Simulation summary

Compound	Symmetry	Case	experimental value	Functional	Remark	Electron effective mass [mₑ]
Be2Cd2Se3Te	P3m1, No. 156	-	-	TASK	-	0.22
In5GaTe2Se4	-	sheet, -3% biaxial strain in its plane	-	revPBE	-	0.20
MoSeS	P-3m1, No. 164	-1.6% isotropic strain within the (0001) plane	-	rev-vdW-DF2	-	0.53
Cd6TeS3Se2	Cm	+1% biaxial strain in the (001) plane	-	GGA-PBE	-	0.08
Li3NbS4	P-43m	-	-	optB88-vdW	doubtful	1.88
GeSi5N8	Pm, No. 6	strained +4.5% in shear between [010] and [001]	-	GGA-PBEsol	-	0.47
BaPbTi2O6	Amm2, No. 38	using the BaPbSn2O6 cell parameters	-	GGA-PBEsol	-	1.25
Sc2BiAlO6	R3	-	-	GGA-PBE	-	0.90
MgCdZn2O4	Cm, No. 8	+1% isotropic strain within the (001) plane	-	GGA-PBE	-	0.16
Ag3AsO3	R3c, No. 161	-2% isotropic strain within the (0001) plane	-	GGA-PBEsol	-	1.00
GaAs	-	-	electron mass = 0.067 m_e (zinc blende, 0 K)	LDA	-	0.02
ZrPCl	P-4m2, No. 115	1 GPa	-	TPSS	-	0.24
MgPb4S3Se2	Cm, No. 8	strained +1.5% in shear between [001] and [010]	-	GGA-PBE	-	0.22
K2PdC2	P-3m1, No. 164	-	-	rSCAN	-	0.39
HgZrTa2O8	Cm	-	-	GGA-PBEsol	-	0.78
TiO2(B)	C2/m, No. 12	+3.6% [001] uniaxial strain	unstrained TiO2 (anatase, I41/amd): electron mass = 1 m_e (single crystal)	r²SCAN	-	1.76
Ge3Si3N8	Imm2	+1.5% biaxial strain in the (100) plane	-	r²SCAN	-	0.37
defect stannite ZnIn2Se4	-	-	-	LDA	-	0.09
InAl2N3	Cmc21	+1.5% uniaxial strain along [001], other dimensions held	-	r²SCAN	-	0.25
Zn2Sn2P3As	C2	-	-	GLLB-SC	-	0.08
Hf2ZrS2Se4	-	isolated sheet, +2.25% in-plane uniaxial strain perpendicular to the shortest lattice vector	-	LDA	doubtful	0.41
SnGeSi2O8	Cmm2, No. 35	-	-	GGA-PBEsol	-	0.31
Ga2SeS	P6_3mc, No. 186	(0001) in-plane biaxial strain of -1.5%, no out-of-plane cell relaxation	-	PBE+D3(BJ)	-	0.45
SnSi3C4	P-43m, No. 215	+1.6% [111] uniaxial strain	-	GGA-PBE	-	0.54
CdAlTlTe4	I-4, No. 82	-	-	r²SCAN	-	0.37
YGa2AlN4	I-4m2, No. 119	-	-	GGA-PBEsol	-	0.26
La2ScAlO6	I4/m, No. 87	-0.8% isotropic strain within the (001) plane	-	GGA-PBEsol	-	0.66
NaBiSe2	R-3m, No. 166	-	-	r²SCAN	-	0.20
SnSi4C5	R3m, No. 160	(0001) in-plane biaxial strain of +3%, no out-of-plane cell relaxation	-	LAK	-	0.38
PNb2VO10	Pm, No. 6	-	-	LAK	doubtful	4.73
InScO3	C2/m, No. 12	using the InGaO3 cell parameters	-	r²SCAN	-	0.46
Ba2SrHf3O9	P-3m1	-	-	r²SCAN+rVV10	-	0.48